DFT results

CaSrSe₂ in R3̄m, #166; r²SCAN+rVV10; density: 4.22 g/cm³; energy above competing phases: 10 meV/atom; cohesive energy: 4.74 eV/atom